r2SCAN meta-GGA run on Ta3IrAl2C (space group Fd-3m) finished: absolute value of eQV_zz/h at the iridium nucleus = 200 MHz, highest pure quadrupole resonance frequency of iridium = 100 MHz
r2SCAN meta-GGA run on orthorhombic Ti3NiIr2InAl2 (space group Amm2) finished: absolute value of eQV_zz/h at the iridium nucleus = 509 MHz, highest pure quadrupole resonance frequency of iridium = 267 MHz
r2SCAN meta-GGA run on MoIr2Al8 (space group Immm) finished: absolute value of eQV_zz/h at the iridium nucleus = 303 MHz, highest pure quadrupole resonance frequency of iridium = 174 MHz
r2SCAN meta-GGA run on tetragonal La2Ni3AuGe4 (space group P-4m2) finished: absolute value of eQV_zz/h at the gold nucleus = 57.9 MHz, highest pure quadrupole resonance frequency of gold = 28.9 MHz
r²SCAN+rVV10 run on Ba8Au3Zn (space group R-3m) finished: absolute value of eQV_zz/h at the zinc nucleus = 0.278 MHz, highest pure quadrupole resonance frequency of zinc = 0.083 MHz
r2SCAN meta-GGA run on tetragonal La2IrGa7 (space group P-4m2) finished: absolute value of eQV_zz/h at the iridium nucleus = 298 MHz, highest pure quadrupole resonance frequency of iridium = 149 MHz
r2SCAN meta-GGA run on orthorhombic LaMg4Ir (space group Pmma) finished: absolute value of eQV_zz/h at the iridium nucleus = 445 MHz, highest pure quadrupole resonance frequency of iridium = 230 MHz
r²SCAN+rVV10 run on tetragonal Ba2Pt3AuSb4 (space group P-4m2) finished: absolute value of eQV_zz/h at the gold nucleus = 92.1 MHz, highest pure quadrupole resonance frequency of gold = 46.1 MHz
r2SCAN meta-GGA run on monoclinic MgAuZn3 (space group P2_1/m) finished: absolute value of eQV_zz/h at the gold nucleus = 245 MHz, highest pure quadrupole resonance frequency of gold = 124 MHz
r2SCAN meta-GGA run on CaIrGa4 (space group Pmma) finished: absolute value of eQV_zz/h at the iridium nucleus = 30.0 MHz, highest pure quadrupole resonance frequency of iridium = 16.7 MHz
r2SCAN meta-GGA run on Cs2PtHgH6 (space group P-3m1) finished: absolute value of eQV_zz/h at the mercury nucleus = 121 MHz, highest pure quadrupole resonance frequency of mercury = 60.3 MHz
r2SCAN meta-GGA run on orthorhombic SrAu2In4 (space group Cmmm) finished: absolute value of eQV_zz/h at the gold nucleus = 267 MHz, highest pure quadrupole resonance frequency of gold = 133 MHz
r2SCAN meta-GGA run on orthorhombic IrAu2Zn8 (space group Immm) finished: absolute value of eQV_zz/h at the gold nucleus = 155 MHz, highest pure quadrupole resonance frequency of gold = 79.7 MHz
r2SCAN meta-GGA run on Ba2AuGa3Ge4 (space group P-4m2) finished: absolute value of eQV_zz/h at the gold nucleus = 76.5 MHz, highest pure quadrupole resonance frequency of gold = 38.3 MHz
r2SCAN meta-GGA run on tetragonal Ti2CoPd9 (space group P4/mmm) finished: absolute value of eQV_zz/h at the cobalt nucleus = 74.4 MHz, highest pure quadrupole resonance frequency of cobalt = 15.9 MHz
r2SCAN meta-GGA run on orthorhombic ScAuSi (space group Pnma) finished: absolute value of eQV_zz/h at the gold nucleus = 176 MHz, highest pure quadrupole resonance frequency of gold = 92.2 MHz
r2SCAN meta-GGA run on Ni2Pt9Au (space group P4/mmm) finished: absolute value of eQV_zz/h at the gold nucleus = 30.6 MHz, highest pure quadrupole resonance frequency of gold = 15.3 MHz
r²SCAN+rVV10 run on orthorhombic Rb2AuVS4 (space group Fddd) finished: absolute value of eQV_zz/h at the gold nucleus = 192 MHz, highest pure quadrupole resonance frequency of gold = 96.4 MHz
r2SCAN meta-GGA run on orthorhombic ScIrPtGa (space group Pmmm) finished: absolute value of eQV_zz/h at the iridium nucleus = 258 MHz, highest pure quadrupole resonance frequency of iridium = 132 MHz, Vzz(Pt) = 17.6 ×10²¹ V/m², EFG asymmetry parameter η at the Pt site = 0.53
r²SCAN+rVV10 run on hexagonal Y2AgAuSe4 (space group P-6m2) finished: absolute value of eQV_zz/h at the gold nucleus = 544 MHz, highest pure quadrupole resonance frequency of gold = 272 MHz
r2SCAN meta-GGA run on orthorhombic ScHf2CuAu2Zn3 (space group Amm2) finished: absolute value of eQV_zz/h at the hafnium nucleus = 893 MHz, highest pure quadrupole resonance frequency of hafnium = 191 MHz
r2SCAN meta-GGA run on La2CoAu (space group Amm2) finished: absolute value of eQV_zz/h at the gold nucleus = 207 MHz, highest pure quadrupole resonance frequency of gold = 119 MHz
r2SCAN meta-GGA run on monoclinic Ni2IrZn8 (space group C2/m) finished: absolute value of eQV_zz/h at the iridium nucleus = 208 MHz, highest pure quadrupole resonance frequency of iridium = 104 MHz
r2SCAN meta-GGA run on monoclinic BiIrS (space group P2_1/c) finished: absolute value of eQV_zz/h at the iridium nucleus = 129 MHz, highest pure quadrupole resonance frequency of iridium = 69.1 MHz
r2SCAN meta-GGA run on LaIrPtAl2 (space group P4/nmm) finished: absolute value of eQV_zz/h at the iridium nucleus = 547 MHz, highest pure quadrupole resonance frequency of iridium = 274 MHz, Vzz(Pt) = -5.54 ×10²¹ V/m², EFG asymmetry parameter η at the Pt site = 0.00
r2SCAN meta-GGA run on monoclinic NiIrAs6 (space group C2/m) finished: absolute value of eQV_zz/h at the iridium nucleus = 62.9 MHz, highest pure quadrupole resonance frequency of iridium = 34.0 MHz
r2SCAN meta-GGA run on TaIr3 (space group P63/mmc) finished: absolute value of eQV_zz/h at the iridium nucleus = 233 MHz, highest pure quadrupole resonance frequency of iridium = 121 MHz
r2SCAN meta-GGA run on tetragonal LaHf2Ir2 (space group I4/mmm) finished: absolute value of eQV_zz/h at the hafnium nucleus = 1752 MHz, highest pure quadrupole resonance frequency of hafnium = 375 MHz, Vzz(Ir) = -20.0 ×10²¹ V/m², EFG asymmetry parameter η at the Ir site = 0.00, absolute value of eQV_zz/h at the iridium nucleus = 394 MHz, highest pure quadrupole resonance frequency of iridium = 197 MHz
r2SCAN meta-GGA run on Cu2HgMnSe4 (space group I-42m) finished: absolute value of eQV_zz/h at the mercury nucleus = 2.31 MHz, highest pure quadrupole resonance frequency of mercury = 1.15 MHz
r2SCAN meta-GGA run on MgPdPt2B (space group P4/mmm) finished: absolute value of eQV_zz/h at the palladium nucleus = 38.4 MHz, highest pure quadrupole resonance frequency of palladium = 11.5 MHz, Vzz(Pt) = -13.3 ×10²¹ V/m², EFG asymmetry parameter η at the Pt site = 0.10
r²SCAN+rVV10 run on RbAuH (space group Cmmm) finished: absolute value of eQV_zz/h at the gold nucleus = 1220 MHz, highest pure quadrupole resonance frequency of gold = 611 MHz
r2SCAN meta-GGA run on orthorhombic Pd2Ag3Au (space group Cmmm) finished: absolute value of eQV_zz/h at the gold nucleus = 119 MHz, highest pure quadrupole resonance frequency of gold = 59.4 MHz